Computed values

Task: estimate the DD-r²SCANH with spin-orbit coupling result for ZnBePN3 (Cc, monoclinic).
Answer: DD-r²SCANH Eg(min. direct) − Eg(fundamental) 0.69 eV

Q: What does DD-r²SCANH with spin-orbit coupling give for BaAgInSe3 (Cmcm)?
A: The DD-r²SCANH Eg(min. direct) − Eg(fundamental) is 0.00 eV.

Q: What does DD-r²SCANH give for Li2TbYTe4 (P2/m, monoclinic) (remark: 4f levels left out)?
A: The DD-r²SCANH Eg(min. direct) − Eg(fundamental) is 0.00 eV.

Q: What does DD-r²SCANH with spin-orbit coupling give for K4PbF6 (R-3c, rhombohedral)?
A: The DD-r²SCANH Eg(min. direct) − Eg(fundamental) is 0.00 eV.

Task: estimate the DD-r²SCANH with spin-orbit coupling result for Sr2CuGa2P3 (P-6m2, hexagonal).
Answer: DD-r²SCANH Eg(min. direct) − Eg(fundamental) 0.23 eV

Task: estimate the DD-r²SCANH with spin-orbit coupling result for BaSrW2O8 (I-4).
Answer: DD-r²SCANH Eg(min. direct) − Eg(fundamental) 0.04 eV

Q: What does DD-r²SCANH with spin-orbit coupling give for MgIn2SnN4 (I-4)?
A: The DD-r²SCANH Eg(min. direct) − Eg(fundamental) is 0.00 eV.

Q: What does DD-r²SCANH with spin-orbit coupling give for Na2ZnZrSe4 (Cm)?
A: The DD-r²SCANH Eg(min. direct) − Eg(fundamental) is 0.00 eV.

Q: What does DD-r²SCANH with spin-orbit coupling give for ordered Mg0.5Zn0.5O (R-3m, rhombohedral)?
A: The DD-r²SCANH Eg(min. direct) − Eg(fundamental) is 0.39 eV.

Task: estimate the DD-r²SCANH result for orthorhombic samarium orthoaluminate (remark: 4f levels left out).
Answer: DD-r²SCANH Eg(min. direct) − Eg(fundamental) 0.02 eV

Task: estimate the DD-r²SCANH with spin-orbit coupling result for Mg4TeSe3 (R-3m).
Answer: DD-r²SCANH Eg(min. direct) − Eg(fundamental) 1.00 eV

Task: estimate the DD-r²SCANH result for KSmTe2 (R-3m, rhombohedral) (remark: 4f levels left out).
Answer: DD-r²SCANH Eg(min. direct) − Eg(fundamental) 0.91 eV

Task: estimate the DD-r²SCANH with spin-orbit coupling result for AcSCl (F-43m, cubic).
Answer: DD-r²SCANH Eg(min. direct) − Eg(fundamental) 0.10 eV

Task: estimate the DD-r²SCANH with spin-orbit coupling result for BaPbAlSbO6 (F-43m, cubic).
Answer: DD-r²SCANH Eg(min. direct) − Eg(fundamental) 0.26 eV

Q: What does DD-r²SCANH with spin-orbit coupling give for CaY2Te4 (R-3m, rhombohedral)?
A: The DD-r²SCANH Eg(min. direct) − Eg(fundamental) is 0.77 eV.

Q: What does DD-r²SCANH with spin-orbit coupling give for RbScO2 (P6_3/mmc, hexagonal)?
A: The DD-r²SCANH Eg(min. direct) − Eg(fundamental) is 0.51 eV.

Q: What does DD-r²SCANH with spin-orbit coupling give for Rb3Li2CuMg2ZnTeS5 (Imm2, orthorhombic)?
A: The DD-r²SCANH Eg(min. direct) − Eg(fundamental) is 0.00 eV.

Q: What does DD-r²SCANH with spin-orbit coupling give for Na2CdGeO4 (Pc, monoclinic)?
A: The DD-r²SCANH Eg(min. direct) − Eg(fundamental) is 0.10 eV.

Task: estimate the DD-r²SCANH with spin-orbit coupling result for garnet-type Ca3Zn3Te2O12.
Answer: DD-r²SCANH Eg(min. direct) − Eg(fundamental) 0.00 eV

Q: What does DD-r²SCANH with spin-orbit coupling give for BaLuGaO4 (Pnma, orthorhombic)?
A: The DD-r²SCANH Eg(min. direct) − Eg(fundamental) is 0.00 eV.

Q: What does DD-r²SCANH with spin-orbit coupling give for lead sulphide (PbS) (C2/c, monoclinic)?
A: The DD-r²SCANH Eg(min. direct) − Eg(fundamental) is 0.10 eV.

Task: estimate the DD-r²SCANH with spin-orbit coupling result for Ca4SnSe2S3 (R-3m, rhombohedral).
Answer: DD-r²SCANH Eg(min. direct) − Eg(fundamental) 0.35 eV

Q: What does DD-r²SCANH with spin-orbit coupling give for YGaSe2 (R-3m, rhombohedral)?
A: The DD-r²SCANH Eg(min. direct) − Eg(fundamental) is 1.04 eV.

Task: estimate the DD-r²SCANH with spin-orbit coupling result for AlGeTe (R-3m).
Answer: DD-r²SCANH Eg(min. direct) − Eg(fundamental) 0.00 eV